With r2SCAN, we obtain for BaIrO6Sc (space group P312) a lattice constant a of 5.341 Å, a cell parameter along the c axis of 5.678 Å, a crystal density of 5.569 g/cm^3, an average distance from each atom to its closest neighbor of 2.007 Å and a shortest interatomic distance d_min of 1.898 Å.